{"compound": "Ag1 Ba1 O2", "space_group": "P4/mmm", "method": "r2SCAN+rVV10", "least plasma energy over polarisations [eV]": 0.43, "share of sunlight that a flat surface absorbs [%]": 55, "plasmonic quality −ε1/ε2 at 633 nm": 0.00, "reflectance at 633 nm [%]": 43}
{"compound": "In1 Sr1 Tl1", "space_group": "P6₃mc", "system": "wavelength: 275, thickness: 10", "method": "r2SCAN meta-GGA", "least plasma energy over polarisations [eV]": 1.54, "reflectance at 275 nm [%]": 60, "plasmonic quality −ε1/ε2 at 275 nm": 1.03, "lightness L*": 87, "redness a*": -1, "yellowness b*": 3}
{"compound": "Cu1 In1 Mg1", "space_group": "Pnma", "system": "wavelength: 633, thickness: 10", "method": "r2SCAN meta-GGA", "least plasma energy over polarisations [eV]": 2.97, "reflectance at 633 nm [%]": 66, "plasmonic quality −ε1/ε2 at 633 nm": 0.21, "lightness L*": 87, "redness a*": -3, "yellowness b*": -2}
{"compound": "Cu3 Se1 Te2", "space_group": "Pmmn", "method": "r2SCAN+rVV10", "least plasma energy over polarisations [eV]": 2.75, "share of sunlight that a flat surface absorbs [%]": 39, "plasmonic quality −ε1/ε2 at 633 nm": 2.33, "reflectance at 633 nm [%]": 78, "transmittance of daylight through a film 10 nm thick [%]": 81, "contrast of the reflectance between polarisations at 633 nm [points]": 17}
{"compound": "Ir1 Li1 Mg1", "space_group": "P6₃/mmc", "system": "wavelength: 633, thickness: 10", "method": "DFT (PBEsol)", "least plasma energy over polarisations [eV]": 4.65, "ratio of the second-greatest to the greatest of the three principal plasma energies": 0.70, "reflectance at 633 nm [%]": 64, "plasmonic quality −ε1/ε2 at 633 nm": 0.21, "lightness L*": 85, "redness a*": -6}
{"compound": "CaRh6P4", "space_group": "P-6m2", "system": "wavelength: 633, thickness: 10", "method": "r2SCAN meta-GGA", "least plasma energy over polarisations [eV]": 2.85}
{"compound": "Ca2 I1 Pd1 Si1", "space_group": "R3m", "system": "wavelength: 633, thickness: 10", "method": "r2SCAN meta-GGA", "least plasma energy over polarisations [eV]": 0.29, "reflectance at 633 nm [%]": 34, "plasmonic quality −ε1/ε2 at 633 nm": 0.00, "lightness L*": 62, "redness a*": 3, "yellowness b*": 6}
{"compound": "Mg1 Sb2 Sr1", "space_group": "P4/nmm", "method": "r2SCAN meta-GGA", "least plasma energy over polarisations [eV]": 0.21, "share of sunlight that a flat surface absorbs [%]": 54, "plasmonic quality −ε1/ε2 at 555 nm": 0.00, "reflectance at 555 nm [%]": 22, "transmittance of daylight through a film 10 nm thick [%]": 68, "contrast of the reflectance between polarisations at 555 nm [points]": 18}